crystal & space group & functional & high-frequency dielectric constant ε$_{∞}$ (r2SCAN) & measured \\
\hline
MgS & F-43m & r2SCAN & 3.76 & MgS (rock salt, Fm-3m): electronic permittivity = 5.1 \\
BeAlBO4 & Pnma, No. 62 & r2SCAN & 3.07 & - \\
Na$_{2}$ZnOF$_{2}$ & Cmc2$_{1}$, orthorhombic & r2SCAN & 2.23 & - \\
KNa2Sb & Fm-3m & r2SCAN & 6.76 & - \\